Simulation summary

Mn2AsP (Pmc21), 3 + 3 superlattice; PBEsol; average distance d_avg from As to the 8 nearest atoms: 2.517 Å